formula  symmetry  case  functional  result
BaAuO2  C2/m  -  the RPA on the volume (on r²SCAN's orbitals)  volume by the RPA 17.93 Å³ per atom
Y2(SeO3)2(SeO4)  C2/c  (110) surface  DFT-r2SCAN  surface energy 0.40 J/m2
HfZr2N4  Cmcm  -  derived from r²SCAN and from the RPA on formation and cohesion (on r²SCAN's orbitals)  disagreement between the RPA's formation energy and the functional's 0.142 eV per atom
C7H4OClF  P2_1/c  -  G0W0 from r²SCAN  theoretical excess of the least direct gap over the band gap by G0W0, before the exciton 0.04 eV